Calculations on Sr2Hf2Ta4N9 (C2/m) with DFT (r2SCAN) yield a net magnetization of 0.00 μB per atom. With r2SCAN+rVV10, we obtain for BiVZr (I4/mmm) a net magnetization of 0.00 μB per atom.